Calculated properties

compound; case; functional; remark; bond length d(Ru-O) [Å]; Ru-Ru bond length (min) [Å]; largest bonded Ru–Ru distance [Å]; r(Ru_surf–Cl_ads) [Å]
Ru(0001), with a quarter layer of O in hcp hollows (2×2); "surface Ru atom (bonded to O and 9 Ru, and to Cl of the adsorbate; 1.1 Å below the adsorbate-free surface's top heavy atom; one of 2 alike) beside the adsorbed product of the step MoO2Cl2 → MoO2Cl* + Cl*, coverage 0.99 per nm²"; r2SCAN+rVV10; the product may have lower forms; 2.02; 2.61; 2.83; 2.48